DFT results

Compound  Method  Remark  Activation barrier from the adsorbed reactant [eV]
CHC(CH)CH(ads) → CHCCH(ads) + CH(ads) on hexagonal MoSi2(10-11) (Si termination)  RPBE//rev-vdW-DF2  the surface itself rearranges  1.38
H atom transfer from adsorbed CNH2 to the Al-terminated RuAl(100) surface, leaving CNH*  optB88-vdW//rev-vdW-DF2  the same calculation in rev-vdW-DF2 missed its lab check  0.86
the reaction SiH2CH3* → CH3* + SiH2* on Si-terminated MnP-type RhSi(011) (axes b < a < c)  RPBE//rev-vdW-DF2  -  0.85
the reaction Al(CH3)Cl* → Al(CH3)* + Cl* on Rh(111)  r2SCAN+rVV10//rev-vdW-DF2  the same calculation in rev-vdW-DF2 missed its lab check; the saddle is mainly another motion than the bond's breaking; the slab's lower magnetic state isn't used  0.11